Computed values

We ran TM on ordered Mo0.5W0.5Si2 (space group P4/nmm) ((001)-plane biaxial strain: -1%) and found that its calculated bandgap energy is 0.00 eV. We ran rev-vdW-DF2 on S3 Se7 Sn3 W2 (space group P3m1) and found that its V/N is 23.0 Å3/atom. We ran PET-MAD-S 1.6+D3(BJ) (machine-learned potential) on Zr4N4AtI3 (space group P-1) and found that its arithmetic mean of the Voigt and Reuss shear moduli is 26.65 GPa, its VRH Young's modulus is 65.26 GPa, its largest normal-mode wavenumber at the simulation cell's Brillouin-zone center is 712.2 cm⁻¹, its relative energy vs. Fmm2 ordering is -0.966 meV/atom and its Poisson's ratio (Voigt–Reuss–Hill average) is 0.224. When In1 Mg1 Sb1 Sn1 (space group P4mm) (uniaxial strain ε = +0.75% along [001]) is calculated with HSE06 (remark: doubtful), the density of states N(E) averaged over approximately E_F ± 0.2 eV is 0.405 states/eV per atom and the Fermi-surface average of v_F is 9.504 10⁵ m/s.